{"formula": "ordered In1.5Ga1.5S4", "sg": "Imm2", "case": "neutral vacancy on the S sublattice (site 2 of 4), simulation box of 28 atoms", "xc": "r²SCAN", "average nearest-neighbor outward relaxation at the defect site [Å]": -0.351, "largest host-atom relaxation distance [Å]": 1.169}